## Al7P2AsSb4 (R3m)
PBEsol results
formation energy: -0.22 eV per atom